[transition-state theory on HSE06-D3(BJ)//r2SCAN+rVV10] dimer-reconstructed Si(100)-(2×1) surface with each dimer atom capped by one F, etch step F2(g) → F (on a further Si) + F (on the site's own Si and its neighbour Si), with the surface's Si-Si parted (the first reaction of F2 near the Si-O back bond of (*O)(*Si)(*SiF)SiF; O inserted in one of its back bonds), 1.18 nm² supercell (remark: r2SCAN+rVV10 missed its lab check on barriers; another bond may react more easily): log10 r (r in s⁻¹ per free site) from the gas phase at 1 Torr, 25 °C = 3.4, log10 r (r in s⁻¹ per free site) from the gas phase at 1 Torr, 250 °C = 3.5, log10 r (r in s⁻¹ per free site) from the gas phase at 1 Torr, 600 °C = 3.8
[transition-state theory on HSE06-D3(BJ)//r2SCAN+rVV10] α-cristobalite SiO2(101) with 4.9 Si-H per nm², etch step (*O)3SiH + HF(g) → (*O)2SiHF + *OH (HF breaking the Si-O back bond), cell area 1.63 nm² (remark: r2SCAN+rVV10 missed its lab check on barriers): log₁₀ of the barrier-crossing rate (s⁻¹ per free site) from the gas phase at 25 °C and 1 Torr = -12.9, log₁₀ of the barrier-crossing rate (s⁻¹ per free site) from the gas phase at 250 °C and 1 Torr = -6.3, log₁₀ of the barrier-crossing rate (s⁻¹ per free site) from the gas phase at 600 °C and 1 Torr = -2.7, log₁₀ of the surface reaction rate constant k (s⁻¹) from the adsorbed state at 25 °C = -7.3, log₁₀ of the surface reaction rate constant k (s⁻¹) from the adsorbed state at 250 °C = 0.9